First-principles data

r2SCAN gives LaNiRuSi₂ (#119) an electrons per atom (filled shells, Ru 4d) of 7.5, a band centre from the Fermi level (filled shells, Ru 4d) of -2.89 eV, an electrons per atom (filled shells, Si 3p) of 2.8 and a band centre from the Fermi level (filled shells, Si 3p) of -3.51 eV.

r2SCAN gives Ti₂NiRh₅ (#55) an electrons per atom (filled shells, Ti 3d) of 2.8, a band centre from the Fermi level (filled shells, Ti 3d) of -2.46 eV, an electrons per atom (filled shells, Ni 3d) of 8.8, a band centre from the Fermi level (filled shells, Ni 3d) of -1.87 eV, an electrons per atom (filled shells, Rh 4d) of 8.2 and a band centre from the Fermi level (filled shells, Rh 4d) of -2.92 eV.

r2SCAN gives ZrZn₂Ge₂ (#63) an electrons per atom (filled shells, Zr 4d) of 3.3, a band centre from the Fermi level (filled shells, Zr 4d) of -2.90 eV, an electrons per atom (filled shells, Zn 3d) of 10, a band centre from the Fermi level (filled shells, Zn 3d) of -8.44 eV, an electrons per atom (filled shells, Ge 4s) of 1.4 and a band centre from the Fermi level (filled shells, Ge 4s) of -9.16 eV.

r2SCAN gives Pd₂InGa (#194) an electrons per atom (filled shells, Pd 4d) of 9.3, a band centre from the Fermi level (filled shells, Pd 4d) of -3.33 eV, an electrons per atom (filled shells, In 5s) of 1.1, a band centre from the Fermi level (filled shells, In 5s) of -5.75 eV, an electrons per atom (filled shells, In 5p) of 1.9 and a band centre from the Fermi level (filled shells, In 5p) of -3.17 eV.

r2SCAN predicts that Rb₅AuO (#15) has an electrons per atom (filled shells, Rb 4p) of 6.0, a band centre from the Fermi level (filled shells, Rb 4p) of -12.87 eV, an electrons per atom (filled shells, Au 5d) of 9.9, a band centre from the Fermi level (filled shells, Au 5d) of -3.96 eV, an electrons per atom (filled shells, O 2p) of 5.3 and a band centre from the Fermi level (filled shells, O 2p) of -1.65 eV.

r2SCAN gives Sc4MgGa3 (R-3m) an electrons per atom (filled shells, Sc 3d) of 1.9, a band centre from the Fermi level (filled shells, Sc 3d) of -1.67 eV, an electrons per atom (filled shells, Ga 4s) of 1.3, a band centre from the Fermi level (filled shells, Ga 4s) of -6.64 eV, an electrons per atom (filled shells, Ga 4p) of 2.7 and a band centre from the Fermi level (filled shells, Ga 4p) of -2.34 eV.

r2SCAN gives Na₄PaU₃S₈ (#166) an electrons per atom (filled shells, Pa 6d) of 2.5, an electrons per atom (filled shells, Pa 5f) of 1.8, a band centre from the Fermi level (filled shells, Pa 5f) of -1.24 eV, an electrons per atom (filled shells, U 6d) of 2.2, an electrons per atom (filled shells, U 5f) of 3.0 and a band centre from the Fermi level (filled shells, U 5f) of -0.85 eV.

r2SCAN predicts that YSc₅In₆ (#71) has an electrons per atom (filled shells, In 5p) of 2.4 and a band centre from the Fermi level (filled shells, In 5p) of -2.48 eV.

r2SCAN predicts that Y₂Pd₄Zn₅ (#69) has an electrons per atom (filled shells, Y 4d) of 2.1, a band centre from the Fermi level (filled shells, Y 4d) of -2.34 eV, an electrons per atom (filled shells, Pd 4d) of 9.5, a band centre from the Fermi level (filled shells, Pd 4d) of -3.25 eV, an electrons per atom (filled shells, Zn 3d) of 10 and a band centre from the Fermi level (filled shells, Zn 3d) of -7.44 eV.

r2SCAN gives Ba₆Ca₂RuIr₃O₁₈ (#8) an electrons per atom (filled shells, O 2p) of 5.0 and a band centre from the Fermi level (filled shells, O 2p) of -3.57 eV.

r2SCAN gives ScCoIr2Ga4 (R-3m) an electrons per atom (filled shells, Sc 3d) of 1.9, a band centre from the Fermi level (filled shells, Sc 3d) of -2.23 eV, an electrons per atom (filled shells, Co 3d) of 7.9, a band centre from the Fermi level (filled shells, Co 3d) of -2.19 eV, an electrons per atom (filled shells, Ir 5d) of 8.1 and a band centre from the Fermi level (filled shells, Ir 5d) of -3.10 eV.

r2SCAN predicts that BaZnGaF₇ (#14) has an electrons per atom (filled shells, Ga 4p) of 0.6, a band centre from the valence band top (filled shells, Ga 4p) of -3.77 eV, an electrons per atom (filled shells, F 2p) of 5.7 and a band centre from the valence band top (filled shells, F 2p) of -2.29 eV.

r2SCAN gives Cs₄KZn₃F₁₂ (#229) an electrons per atom (filled shells, F 2p) of 5.8 and a band centre from the Fermi level (filled shells, F 2p) of -1.78 eV.

r2SCAN+rVV10 gives C₃₂H₃₆Al₂Cl₂CrN₂S₂ (#2) an electrons per atom (filled shells, Cl 3p) of 5.4 and a band centre from the valence band top (filled shells, Cl 3p) of -3.83 eV.

r2SCAN gives K4RhIr3Se8 (R-3m) an electrons per atom (filled shells, K 3p) of 6.0, a band centre from the valence band top (filled shells, K 3p) of -14.65 eV, an electrons per atom (filled shells, Rh 4d) of 8.0, a band centre from the valence band top (filled shells, Rh 4d) of -2.30 eV, an electrons per atom (filled shells, Ir 5d) of 7.7 and a band centre from the valence band top (filled shells, Ir 5d) of -2.36 eV.

r2SCAN predicts that Bi2ZnSnO6 (P21/c) has an electrons per atom (filled shells, Sn 5s) of 0.6, a band centre from the valence band top (filled shells, Sn 5s) of -6.81 eV, an electrons per atom (filled shells, Sn 5p) of 0.9, a band centre from the valence band top (filled shells, Sn 5p) of -4.40 eV, an electrons per atom (filled shells, O 2p) of 5.1 and a band centre from the valence band top (filled shells, O 2p) of -2.71 eV.

r2SCAN predicts that Zr₁₂TiZn₃ (#123) has an electrons per atom (filled shells, Zr 4d) of 3.3, a band centre from the Fermi level (filled shells, Zr 4d) of -1.37 eV, an electrons per atom (filled shells, Ti 3d) of 2.7, a band centre from the Fermi level (filled shells, Ti 3d) of -1.20 eV, an electrons per atom (filled shells, Zn 3d) of 9.9 and a band centre from the Fermi level (filled shells, Zn 3d) of -6.79 eV.

r2SCAN predicts that InGaO2 (R-3m) has an electrons per atom (filled shells, In 5s) of 0.8, a band centre from the Fermi level (filled shells, In 5s) of -6.53 eV, an electrons per atom (filled shells, In 5p) of 1.5, a band centre from the Fermi level (filled shells, In 5p) of -3.94 eV, an electrons per atom (filled shells, Ga 4s) of 0.5 and a band centre from the Fermi level (filled shells, Ga 4s) of -7.64 eV.

r2SCAN+rVV10 predicts that La5AuS4 (C2/m) has an electrons per atom (filled shells, La 5d) of 2.1, a band centre from the Fermi level (filled shells, La 5d) of -2.96 eV, an electrons per atom (filled shells, La 4f) of 0.2, a band centre from the Fermi level (filled shells, La 4f) of -2.72 eV, an electrons per atom (filled shells, Au 5d) of 9.5 and a band centre from the Fermi level (filled shells, Au 5d) of -5.25 eV.

r2SCAN+rVV10 gives C₈H₈BiCl₃N₄ (#2) an electrons per atom (filled shells, Bi 6s) of 2.0, a band centre from the valence band top (filled shells, Bi 6s) of -8.71 eV, an electrons per atom (filled shells, Bi 6p) of 1.5, a band centre from the valence band top (filled shells, Bi 6p) of -3.19 eV, an electrons per atom (filled shells, C 2p) of 2.8 and a band centre from the valence band top (filled shells, C 2p) of -5.52 eV.

r2SCAN+rVV10 predicts that Sr₈Ge₃N₄ (#9) has an electrons per atom (filled shells, Ge 4s) of 1.4, a band centre from the valence band top (filled shells, Ge 4s) of -6.96 eV, an electrons per atom (filled shells, Ge 4p) of 3.3, a band centre from the valence band top (filled shells, Ge 4p) of -0.88 eV, an electrons per atom (filled shells, N 2p) of 4.6 and a band centre from the valence band top (filled shells, N 2p) of -2.29 eV.

r2SCAN gives RbSrZnF₆ (#74) an electrons per atom (filled shells, Rb 4p) of 6.0, a band centre from the valence band top (filled shells, Rb 4p) of -6.82 eV, an electrons per atom (filled shells, Zn 3d) of 9.7, a band centre from the valence band top (filled shells, Zn 3d) of -4.63 eV, an electrons per atom (filled shells, F 2p) of 5.7 and a band centre from the valence band top (filled shells, F 2p) of -1.54 eV.

r2SCAN predicts that L10 PdZn has an electrons per atom (filled shells, Pd 4d) of 9.6, a band centre from the Fermi level (filled shells, Pd 4d) of -3.38 eV, an electrons per atom (filled shells, Zn 3d) of 10 and a band centre from the Fermi level (filled shells, Zn 3d) of -7.53 eV.

r2SCAN gives PdSbTe (P213) an electrons per atom (filled shells, Pd 4d) of 9.2, a band centre from the Fermi level (filled shells, Pd 4d) of -3.70 eV, an electrons per atom (filled shells, Sb 5s) of 1.8, a band centre from the Fermi level (filled shells, Sb 5s) of -9.35 eV, an electrons per atom (filled shells, Sb 5p) of 3.1 and a band centre from the Fermi level (filled shells, Sb 5p) of -3.51 eV.

r2SCAN predicts that MgTaPt₂ (#25) has an electrons per atom (filled shells, Ta 5d) of 4.0, a band centre from the Fermi level (filled shells, Ta 5d) of -2.95 eV, an electrons per atom (filled shells, Pt 5d) of 9.0 and a band centre from the Fermi level (filled shells, Pt 5d) of -3.87 eV.

r2SCAN gives TiMoIr₆ (#187) an electrons per atom (filled shells, Ti 3d) of 2.9, a band centre from the Fermi level (filled shells, Ti 3d) of -2.60 eV, an electrons per atom (filled shells, Mo 4d) of 5.2, a band centre from the Fermi level (filled shells, Mo 4d) of -3.56 eV, an electrons per atom (filled shells, Ir 5d) of 7.8 and a band centre from the Fermi level (filled shells, Ir 5d) of -3.71 eV.

r2SCAN+U gives MnV₂(PO₄)₃ (#15) an electrons per atom (filled shells, Mn 3d) of 5.1, a band centre from the Fermi level (filled shells, Mn 3d) of -3.29 eV, an electrons per atom (filled shells, V 3d) of 3.0, a band centre from the Fermi level (filled shells, V 3d) of -3.56 eV, an electrons per atom (filled shells, P 3p) of 1.0 and a band centre from the Fermi level (filled shells, P 3p) of -7.03 eV.

r2SCAN gives Ru2NbGa (P4/mmm) an electrons per atom (filled shells, Ga 4p) of 2.1 and a band centre from the Fermi level (filled shells, Ga 4p) of -4.26 eV.

r2SCAN gives BaMg₂Ga (#129) an electrons per atom (filled shells, Ba 5p) of 6.0, a band centre from the Fermi level (filled shells, Ba 5p) of -13.78 eV, an electrons per atom (filled shells, Ga 4s) of 1.7, a band centre from the Fermi level (filled shells, Ga 4s) of -5.84 eV, an electrons per atom (filled shells, Ga 4p) of 3.6 and a band centre from the Fermi level (filled shells, Ga 4p) of -1.33 eV.

r2SCAN gives Li₆GeO₄Br₂ (#216) an electrons per atom (filled shells, Br 4p) of 5.7 and a band centre from the valence band top (filled shells, Br 4p) of -1.34 eV.

r2SCAN predicts that Fe₂Co₃Ge (#164) has an electrons per atom (filled shells, Fe 3d) of 6.6, a band centre from the Fermi level (filled shells, Fe 3d) of -3.76 eV, an electrons per atom (filled shells, Co 3d) of 7.9, a band centre from the Fermi level (filled shells, Co 3d) of -2.86 eV, an electrons per atom (filled shells, Ge 4s) of 1.5 and a band centre from the Fermi level (filled shells, Ge 4s) of -10.32 eV.

r2SCAN gives MgGaAlGe (#160) an electrons per atom (filled shells, Ge 4s) of 1.4, a band centre from the Fermi level (filled shells, Ge 4s) of -8.17 eV, an electrons per atom (filled shells, Ge 4p) of 3.2 and a band centre from the Fermi level (filled shells, Ge 4p) of -2.88 eV.